Simulation summary

Task: estimate the r2SCAN result for Ba2Sr2O3 (Cmm2, orthorhombic).
Answer: formation enthalpy -2.33 eV atom⁻¹